Simulation summary

Formula & Space group & Functional & Mean density of states in a window of roughly ±0.2 eV centred on E_F [states/eV per atom] \\
\hline
BaNiPb2 & Cmcm & vdW-DF3-opt2 & 0.683 \\